Computed values

r²SCAN gives La2Cu2I [P-6m2] a plasma energy ħω_p (r2SCAN) of 2.63 eV, a r2SCAN resistivity of a square wire of width 8 nm at 300 K of 74.8 μΩ cm, a r2SCAN electron-phonon resistivity at 77 K in the Ziman approximation of 19.48 μΩ cm, a phonon-limited temperature coefficient of resistivity α (r2SCAN, 300 K) of 0.34 % per K, a r2SCAN Drude scattering time τ at 300 K of 8.0 fs and a ratio of the resistivity along the least conductive direction to that along the most conductive of 19.44.
HSE06 with spin-orbit coupling gives NaBaBi [P63/mmc] a SOC-included electronic gap at the HSE06 level of 0.30 eV and a signed inversion gap at the HSE06 level (positive if normal, negative if inverted) of -0.56 eV.